Cu3AsS4 (P-43m), Vac_S⁰ defect, 32-atom host supercell
functional: BEEF-vdW
electronic density of states near the Fermi level (within about 0.4 eV): 0.365 states/eV per atom

TlPbBr3 (Cmcm), (110) surface, 12.4 Å film
functional: LDA
EA: 3.87 eV